DFT results

Task: estimate the PBE+D3(BJ) result for TiSnS4 (P3m1).
Answer: conduction-band effective mass 0.78 m₀

Q: What does DFT (LDA) give for Ga3AlO6 (R3) (biaxially strained by -3% in the (0001) plane)?
A: The conduction-band effective mass is 0.28 m₀.

Q: What does rSCAN give for Mo2SSe2Te (P3m1) (biaxially strained by +1.5% in the (0001) plane) (remark: doubtful)?
A: The conduction-band effective mass is 0.64 m₀.

Q: What does DFT (LDA) give for PbZn3Se2Te2 (Pm)?
A: The conduction-band effective mass is 0.30 m₀.

Q: What does DFT (PBEsol) give for Ga4AlN5 (I-4m2) (+1.5% biaxial strain in the (100) plane)?
A: The conduction-band effective mass is 0.17 m₀.

Q: What does MS2 give for rock-salt potassium fluoride (under 12 GPa)?
A: The conduction-band effective mass is 0.52 m₀.

Task: estimate the DFT (PBE) result for Sn2GeSi7 (Cm) (-2% biaxial strain in the (010) plane).
Answer: conduction-band effective mass 0.29 m₀

Task: estimate the DFT (PBEsol) result for Zn2Cd4SeTe5 (Pmm2) (+2.4% biaxial strain in the (010) plane).
Answer: conduction-band effective mass 0.05 m₀

Task: estimate the MS2 result for PbZn5S6 (P3m1).
Answer: conduction-band effective mass 0.89 m₀

Task: estimate the DFT (PBEsol) result for a nanosheet of WSSe (biaxial in-plane strain ε = +0.8%).
Answer: conduction-band effective mass 0.36 m₀

Task: estimate the DFT (PBEsol) result for a sheet of W2MoS6.
Answer: conduction-band effective mass 0.39 m₀

Q: What does DFT (r2SCAN) give for GeSn3O8 (C2/m)?
A: The conduction-band effective mass is 0.22 m₀.

Q: What does PBE+D4 give for orthorhombic tridymite (silica) (C2221) (+4.5% strain along [010], no Poisson relaxation)?
A: The conduction-band effective mass is 3.40 m₀.
When SiO2 (amorphous) is measured, the electron mass is 0.5 m_e (film, tunnelling effective mass, thermally grown thin oxide, Fowler-Nordheim tunnelling).

Task: estimate the SCAN result for MgZnAl4O8 (F-43m).
Answer: conduction-band effective mass 0.37 m₀

Q: What does PBE+D3(BJ) give for β-lithium aluminium hydride (+2% axial strain in the [001] direction)?
A: The conduction-band effective mass is 0.51 m₀.

Task: estimate the DFT (LDA) result for NbVO5 (Cm).
Answer: conduction-band effective mass 1.21 m₀